Computed values

r2SCAN predicts that cubic W4ScY (#216) has a calculated band gap with SOC of 0.00 eV.
r2SCAN+U gives monoclinic VSF3 (#14) a hole effective mass along [010] of 23 mₑ and an effective hole mass along a direction tilted 2° from the c axis of 42 mₑ.
r2SCAN+rVV10 shifted to the HSE06 gap predicts that AgBi2F12 (P-1) has a direct-transition absorption onset at α = 1 × 10⁴ cm⁻¹ of 2.93 eV, a calculated energy difference ΔE (absorption onset minus band gap) of 0.07 eV, a direct-transition absorption onset at α = 10 × 10⁴ cm⁻¹ of 3.18 eV, an α at 589 nm (direct transitions only) of 0.00 per μm and an ideal PCE at 0.5 μm absorber thickness (direct transitions only) of 3.1 %.
r2SCAN predicts that hexagonal SnZnYb (#186) has a main component V_zz of the EFG tensor at Zn of 2.66 ×10²¹ V/m², a η of the EFG at Zn of 0.00, a magnitude of the Zn quadrupole coupling constant of 7.85 MHz, a highest zero-field quadrupole resonance frequency of the Zn nuclei of 2.35 MHz, a main component V_zz of the EFG tensor at Sn of 2.75 ×10²¹ V/m² and a η of the EFG at Sn of 0.00.
r2SCAN predicts that tetragonal GaIr2Ni4Si (#115) has a plasma frequency of 4.38 eV, an RMS Fermi velocity of 3.16 ×10⁵ m/s, a ρ_0 × λ of 11.7 ×10⁻¹⁶ Ω m², a minimum plasma frequency of 3.86 eV, a maximum plasma frequency of 5.26 eV and a best-axis ρλ of 9.33 ×10⁻¹⁶ Ω m².
r2SCAN predicts that orthorhombic AlRh4Fe3 (#47) has an E_form of -0.46 eV atom⁻¹.
r2SCAN+rVV10 gives trigonal YLaGeCl2 (#156) an average Bader volume of La of 22.8 Å³, an average Bader volume of Y of 16.6 Å³, an average Bader volume of Ge of 35.2 Å³ and an average Bader volume of Cl of 32.4 Å³.
r2SCAN gives orthorhombic NiCuSbSe3 (#19) a copper 3d occupation number per atom of 9.7, an occupied Cu 3d band centre relative to the VBM of -2.17 eV, a nickel 3d occupation number per atom of 8.8, an occupied Ni 3d band centre relative to the VBM of -1.65 eV, an antimony 5s occupation number per atom of 1.9 and an occupied Sb 5s band centre relative to the VBM of -8.85 eV.